rVV10 run on CS2 in R-3c, rhombohedral, under an applied pressure of 1 GPa finished: onset of the high-absorption region (α ≥ 10/μm) = 2.786 eV, reflectivity at 589 nm = 23.34 %, n at 589 nm = 2.870, extinction coefficient at 589 nm = 0.000, n at 193 nm = 1.642, extinction coefficient at 193 nm = 0.495
GGA-PBEsol run on tetragonal WO3 in P4/ncc, tetragonal, under uniaxial strain of -1.5% in the [001] direction (remark: doubtful: the cell's symmetry or starting geometry may have kept it from a lower structure) finished: onset of the high-absorption region (α ≥ 10/μm) = 1.887 eV, reflectivity at 589 nm = 30.25 %, n at 589 nm = 3.228, extinction coefficient at 589 nm = 0.796, n at 193 nm = 1.131, extinction coefficient at 193 nm = 0.430 [experiment: unstrained WO3 (P21/c): refractive index 2.5 (single crystal, 298 K, mean of principal indices, modified Chaulnes method)]
HSE run on GaCs3F6 in I4/mmm, tetragonal finished: onset of the high-absorption region (α ≥ 10/μm) = 8.985 eV, reflectivity at 589 nm = 3.835 %, n at 589 nm = 1.487, extinction coefficient at 589 nm = 0.000, n at 193 nm = 1.587, extinction coefficient at 193 nm = 0.000
r²SCAN run on AlBiSe in Pnma finished: onset of the high-absorption region (α ≥ 10/μm) = 2.303 eV, reflectivity at 589 nm = 33.55 %, n at 193 nm = 1.337, extinction coefficient at 193 nm = 2.035
HSE run on TiGeO4 in C2/m finished: onset of the high-absorption region (α ≥ 10/μm) = 4.896 eV, reflectivity at 589 nm = 12.95 %, n at 589 nm = 2.124, extinction coefficient at 589 nm = 0.000, n at 193 nm = 2.185, extinction coefficient at 193 nm = 1.074
r²SCAN run on Y2Ga4AlBN8 in Amm2 finished: onset of the high-absorption region (α ≥ 10/μm) = 3.239 eV, reflectivity at 589 nm = 21.34 %, n at 589 nm = 2.717, extinction coefficient at 589 nm = 0.003, n at 193 nm = 2.533, extinction coefficient at 193 nm = 1.655
HSE run on Zn7SnS7Se in P3m1, trigonal finished: onset of the high-absorption region (α ≥ 10/μm) = 3.168 eV, reflectivity at 589 nm = 19.86 %, n at 589 nm = 2.607, extinction coefficient at 589 nm = 0.048, n at 193 nm = 2.886, extinction coefficient at 193 nm = 1.436
r²SCAN run on ScBiCu2Se4 in I-42m, tetragonal finished: onset of the high-absorption region (α ≥ 10/μm) = 1.389 eV, reflectivity at 589 nm = 36.35 %, n at 589 nm = 3.597, extinction coefficient at 589 nm = 1.214, n at 193 nm = 1.516, extinction coefficient at 193 nm = 1.564
HSE run on MgAg2SiO4 in I-4, tetragonal finished: onset of the high-absorption region (α ≥ 10/μm) = 5.467 eV, reflectivity at 589 nm = 8.842 %, n at 589 nm = 1.846, extinction coefficient at 589 nm = 0.000, n at 193 nm = 2.102, extinction coefficient at 193 nm = 0.402
GGA-PBEsol run on MgK2IBr3 in Immm, orthorhombic, under an applied pressure of 1.5 GPa finished: onset of the high-absorption region (α ≥ 10/μm) = 4.824 eV, reflectivity at 589 nm = 10.10 %, n at 589 nm = 1.931, extinction coefficient at 589 nm = 0.000, n at 193 nm = 2.619, extinction coefficient at 193 nm = 0.947
DD-r2SCANH run on LiBSe2 in I-42d, tetragonal finished: onset of the high-absorption region (α ≥ 10/μm) = 5.025 eV, reflectivity at 589 nm = 17.45 %, n at 589 nm = 2.435, extinction coefficient at 589 nm = 0.000, n at 193 nm = 3.111, extinction coefficient at 193 nm = 1.565
MS0 run on NbAuS3 in P21/m, monoclinic finished: onset of the high-absorption region (α ≥ 10/μm) = 1.431 eV, reflectivity at 589 nm = 35.14 %, n at 589 nm = 3.473, extinction coefficient at 589 nm = 1.187, n at 193 nm = 1.749, extinction coefficient at 193 nm = 1.974